Computed values

1. La2FeVO6 (space group P-1): r2SCAN+U shear modulus 56 GPa, Young's modulus 150 GPa